Crystal & Case & Method & Remark & Result \\
\hline
oxidative addition RhH(CO)₃(g) + PH₃(g) → RhH₂(PH₂)(CO)₃(g) & - & ωB97X-D3(BJ) & - & P···H distance for the cleaved bond in the product 2.60 Å; product Mayer bond order for the broken phosphorus–hydrogen bond 0.06; length of the newly formed Rh–P bond in the product 2.40 Å; MBO(Rh–P) for the new bond in the product 0.89; length of the newly formed Rh–H bond in the product 1.57 Å; MBO(Rh–H) for the new bond in the product 0.82 \\
transition state for gas-phase oxidative addition of PH₃ to Rh(CH₂CHCH₂)(CO)₂ to give RhH(CH₂CHCH₂)(PH₂)(CO)₂ & singlet PES & ωB97X-D3(BJ) & - & bond-breaking P···H distance 1.50 Å; Mayer bond order of the breaking P–H bond 0.74; interatomic distance R(Rh-P) of the incipient bond 2.61 Å; Mayer bond order of the forming Rh-P bond 0.39; interatomic distance R(Rh-H) of the incipient bond 1.86 Å; Mayer bond order of the forming Rh-H bond 0.24 \\
oxidative addition W(CO)₅(g) + PH₃(g) → WH(PH₂)(CO)₅(g) & - & ωB97X-D3(BJ) & a species has a lower, rearranged form & P···H distance for the cleaved bond in the product 4.09 Å; product Mayer bond order for the broken phosphorus–hydrogen bond 0.03; length of the newly formed W–P bond in the product 2.59 Å; MBO(W–P) for the new bond in the product 0.85; length of the newly formed W–H bond in the product 1.74 Å; MBO(W–H) for the new bond in the product 0.69 \\